DFT results

Crystal & Case & Functional & Remark & Result \\
\hline
midpoint configuration between AbC AcB and AbC BaC in antiparallel-stacked bilayer SnSe$_2$ & strain: +4% biaxial, stacking order: bottom → top, anions: uppercase & optB86b-vdW & not checked against measurements; sensitive to the choice of valence shells & energy relative to AbC AcB stacking 37.36 meV per unit cell; interlayer spacing between the facing atomic planes 2.881 Å \\
an antiparallel bilayer of PtSe2 midway between AbC AcB and AbC BaC stacking & at +4% biaxial strain, sites lettered from the bottom, anions in capitals & optB86b-vdW & not checked against measurements; sensitive to the choice of valence shells & energy relative to AbC AcB stacking 35.23 meV per unit cell; interlayer spacing between the facing atomic planes 2.815 Å \\
an antiparallel bilayer of ZrSe2 with its upper layer shifted 5/12 of the cell's long diagonal from AbC CbA stacking & at +4% biaxial strain, sites lettered from the bottom, anions in capitals, AbC AcB is at 1/3 & r2SCAN+rVV10 & not checked against measurements & energy relative to AbC AcB stacking 8.08 meV per unit cell; interlayer spacing between the facing atomic planes 3.222 Å; electrostatic potential step (vacuum above minus below) 21.4 mV \\
midpoint configuration between AbC AcB and AbC BaC in antiparallel-stacked bilayer SnS$_2$ & strain: -4% biaxial, stacking order: bottom → top, anions: uppercase & HSE06-D3(BJ) on r2SCAN+rVV10 geometries & not checked against measurements; sensitive to the layer spacing, which this method didn't relax & energy relative to AbC AcB stacking 19.66 meV per unit cell \\